RuNiGeSi in P2$_{1}$, monoclinic / GGA-PBEsol / E$_{f}$: -0.49 eV atom⁻¹
YLuGe2O7 in C2 / AM05 / E$_{f}$: -2.52 eV atom⁻¹
cesium mercury gallium telluride (CsHg$_{2}$GaTe$_{4}$) in I222, orthorhombic / rMS-RPBEl (remark: doubtful: it includes the strain energy of another functional's geometry) / E$_{f}$: -0.49 eV atom⁻¹
tantalum titanium carbide (Ta$_{3}$Ti$_{2}$C$_{5}$) in R$\bar{3}$m, rhombohedral / r²SCAN / E$_{f}$: -0.89 eV atom⁻¹
CaGa$_{2}$P$_{2}$O$_{7}$ in R32, rhombohedral / GGA-PBEsol / E$_{f}$: -2.09 eV atom⁻¹
SrRuPF in P4/nmm, tetragonal / PET-MAD-S 1.6 (machine-learned potential) / E$_{f}$: -2.29 eV atom⁻¹
MoMn2Ga in P4/mmm / r²SCAN (remark: doubtful) / E$_{f}$: -0.07 eV atom⁻¹
Pd5AuAl6 in P2/m / PET-OMAD-S (machine-learned potential) / E$_{f}$: -0.80 eV atom⁻¹
Mg3H4Si2O9 in P31m / SevenNet-l3i5+D3(BJ) (machine-learned potential) / E$_{f}$: -2.29 eV atom⁻¹ [experiment: Mg3H4Si2O9 (chrysotile, antigorite): formation enthalpy = -4360 kJ/mol, or -2.5105 eV/atom (298.15 K)]
Cs3K3TeS2Se3 in R3 / r²SCAN / E$_{f}$: -1.10 eV atom⁻¹
Hf$_{2}$ZrC$_{2}$N in Cm, monoclinic / SevenNet-l3i5 (machine-learned potential) / E$_{f}$: -1.28 eV atom⁻¹
RbCuO2 in Cmcm / SevenNet-l3i5 (machine-learned potential) / E$_{f}$: -1.01 eV atom⁻¹
AuCu3-type YbSn$_{3}$ / BEEF-vdW (remark: doubtful: it includes the strain energy of another functional's geometry) / E$_{f}$: -0.41 eV atom⁻¹ [experiment: formation enthalpy = -42.1 kcal/mol (AuCu3 type)]
silver mercury oxide (Ag$_{2}$HgO$_{4}$) in I4$_{1}$/a, tetragonal / optB88-vdW (remark: doubtful: it includes the strain energy of another functional's geometry) / E$_{f}$: -0.36 eV atom⁻¹
tantalum vanadium molybdenum carbide (TaVMoC$_{2}$) in R3m, rhombohedral / r²SCAN / E$_{f}$: -0.47 eV atom⁻¹
Fe$_{7}$Co$_{2}$ intermetallic in P$\bar{3}$m1, trigonal / r²SCAN / E$_{f}$: -0.12 eV atom⁻¹